First-principles data

Cr3Al2B2 (space group Cmmm) / MVS (remark: not the ground state) / net magnetic moment: 0.53 μB/atom
monoclinic CoRuP2 (space group P21/m, No. 11), ε = +1% along [010], all other strain components zero / r2SCAN / theoretical band gap: 0.00 eV
rhombohedral TiSn3S7Se (space group R3m, No. 160) / HSE06 / volume: 23.2 Å³/atom
SmLa2O4Cl (space group P4/mmm) / SOGGA / density of states within about 0.2 eV of the Fermi level: 0.760 states/eV per atom / spin polarisation near the Fermi level: 100 % / largest spin moment on one atom: 4.976 μB
Ti4Rh4As3P (space group Pm) / PET-OMat-S (machine-learned potential) / shear modulus (Hill average): 70.45 GPa / Young's modulus (Hill average): 186.9 GPa / Poisson's ratio (Hill average): 0.327 / longitudinal speed of sound in a polycrystal: 5.851 km/s / transverse speed of sound in a polycrystal: 2.970 km/s / elastic Debye temperature: 402.9 K
monoclinic C4H2N2S4 (space group P21/c, No. 14), at 4.5 gigapascals / r2SCAN+rVV10 / volume: 11.7 Å³/atom
rhombohedral Na4CdAs2 (space group R-3m, No. 166), biaxial ε_∥ = +1.2%, (0001) plane / optB88-vdW (remark: doubtful: the differences between the cells may be largely numerical noise or rounding) / mean electron effective mass: 0.14 m_e
cubic Zr6InBi (space group Pm-3, No. 200) / PBEsol / formation energy: -0.27 eV/atom